First-principles data

PBEsol on r2SCAN+rVV10 geometries predicts that a freestanding (001)-oriented Hf$_{0.5}$Zr$_{0.5}$O$_{2}$ thin film 2 cation layers thick, cut from the ferroelectric orthorhombic Pca2_1 phase (polar c axis, alternating Hf and Zr planes, 2 O per 26 Å² cell on each surface replaced by 2 F apiece, surfaces labeled by the as-cut polarization) (remark: not checked against measurements; the film left that phase as it relaxed, and what it became depends on the search) has an excess energy per surface area (mean of both faces, relative to the crystal and free HF and H2O at 0 K) of -1.343 J/m², an energy relative to the bulk monoclinic (P21/c) phase and free HF and H2O at 0 K of -1052.2 meV per cation and a vacuum level at the polarization's positive face minus that at its negative face of 0.00 eV.
PBEsol on r2SCAN+rVV10 geometries gives a free-standing (001) film of 4 cation layers cut from polar orthorhombic (Pca21) HfO2 (polar axis c, in-plane lattice relaxed, with areas as cut, bare, faces named by its polarization as cut) (remark: not checked against measurements; the film left that phase as it relaxed, and what it became depends on the search) an excess energy per surface area (mean of both faces, relative to the crystal) of 1.149 J/m², an energy relative to the bulk monoclinic (P21/c) phase of 529.7 meV per cation and a vacuum level at the polarization's positive face minus that at its negative face of 0.00 eV.
r2SCAN on r2SCAN+rVV10 geometries gives a free-standing (100) film of 2 cation layers cut from polar orthorhombic (Pca21) ZrO2 (polar axis c, bare) (remark: not checked against measurements; the film left that phase as it relaxed, and what it became depends on the search) an excess energy per surface area (mean of both faces, relative to the crystal) of 1.328 J/m², an energy relative to the bulk monoclinic (P21/c) phase of 1116.4 meV per cation and a magnitude of the difference between its faces' vacuum levels of 0.00 eV.